Calculated properties

- rock-salt InN [Fm-3m]: AM05 compression modulus 178 GPa; vs experiment: bulk modulus 163 GPa (rock-salt, high-pressure phase, zero-pressure value, energy-dispersive XRD)
- Li2TaPO6 [R3]: PET-OMat-S (machine-learned potential) compression modulus 173 GPa
- bcc W: WC compression modulus 322 GPa; vs experiment: bulk modulus 310 GPa (bcc)
- InGaNAs [I212121]: PBE compression modulus 82 GPa
- Pd3In2CuSn2 [Pmm2, orthorhombic]: MACE-MPA-0 (machine-learned potential) (remark: doubtful: it relaxed to a cell whose proportions differ from the given one's by over 8%) compression modulus 54 GPa
- Sc2InGaO6 [R32, rhombohedral], R32 site ordering, fraction of unlike pairs = 100%: SevenNet-0 (machine-learned potential) compression modulus 171 GPa
- NaBiTi2O6 [P4mm, tetragonal]: PBE compression modulus 62 GPa
- Zn5HgSe2Te4 [P3m1, trigonal]: PET-MAD-S 1.6 (machine-learned potential) compression modulus 48 GPa
- Ga2AlAsSb2 [P3m1, trigonal]: PBEsol compression modulus 57 GPa
- ordered Cd0.5Hg0.5S [Cm, monoclinic]: PBEsol compression modulus 61 GPa
- Rb2Cs2PBr [R-3m, rhombohedral]: LDA compression modulus 11 GPa
- Cd4As2Se [P-6m2, hexagonal]: MACE-MPA-0 (machine-learned potential) compression modulus 39 GPa